Computed values

F8 Mg3 Ni1 [#10], O at the F position (site 2 of 4), 12.5% O
functional: PBEsol
calculated largest spacing between adjacent energy levels near the Fermi level: 2.658 eV
calculated energy separation between the highest filled and lowest empty states: 0.080 eV

Al1 In1 O3 [#161]
functional: rev-vdW-DF2
remark: doubtful
hole effective mass (harmonic mean over directions): 2.869 m_e